DFT results

ZrSi<sub>3</sub>O<sub>8</sub> [Cmmm] was studied in r2SCAN+rVV10, where its Voigt–Reuss–Hill shear modulus equals 163.7 GPa, its Hill-averaged Young's modulus equals 410.6 GPa, its Poisson's ratio (Voigt–Reuss–Hill average) equals 0.255, its polycrystalline longitudinal sound velocity equals 10.30 km s⁻¹ and its transverse elastic wave velocity in the polycrystal equals 5.910 km s⁻¹.
Within DFT (LDA), MnFePtNi5 [P4/mmm] is found to have a density of states within about 0.2 eV of the Fermi energy of 0.807 states/eV per atom, an electron spin polarization in an energy window around E<sub>F</sub> of -24.99 % and a largest atomic spin magnetic moment of 3.140 μ_B.
Within DFT (LDA), TiZrHf<sub>2</sub>S<sub>8</sub> [P-42m] (pressurized to 2.5 GPa) is found to have a mean atomic volume of 18.5 Å^3/atom.
Within PET-OMat-S (machine-learned potential), Cd<sub>2</sub>SeTe [P-4m2] (remark: without LO-TO splitting) is found to have a highest-frequency Γ mode without LO–TO splitting of 153 cm⁻¹.
Within r2SCAN+SOC, Ta2WC3 [C2/m] (+1% biaxial strain in the (001) plane) is found to have a density of states within about 0.4 eV of the Fermi energy of 0.351 states/eV per atom.
Pt<sub>3</sub>ZrSi<sub>3</sub>Ge [Pm] was studied in vdW-DF-cx, where its density of states within about 0.2 eV of the Fermi energy equals 0.440 states/eV per atom.
CdMg2ZnS3Se [Cm] (+1.2% biaxial strain in the (001) plane) was studied in GLLB-SC, where its hole effective mass (harmonic mean over directions) equals 0.617 m0.
Within DFT-PBE, Zr2Nb3CN4 [Immm] is found to have a density of states within about 0.2 eV of the Fermi energy of 0.420 states/eV per atom.
Within MEAM (force field), AlMg [R-3m] is found to have a lowest zone-centre optic mode frequency (negative when imaginary) of 160.2 cm⁻¹.
ZnPtSc<sub>2</sub> [Fm-3m] was studied in DFT-PBE (remark: without LO-TO splitting), where its highest-frequency Γ mode without LO–TO splitting equals 229 cm⁻¹.
Within DFT-PBE, NbMoN2 [P-3m1] (-3% uniaxial strain along [0001], other dimensions held) (remark: doubtful) is found to have a ΔE vs. the undeformed cell of 24.52 meV atom⁻¹.
Sc3NiSi3 [C2/m] was studied in MS2, where its density of states within about 0.4 eV of the Fermi energy equals 0.525 states/eV per atom.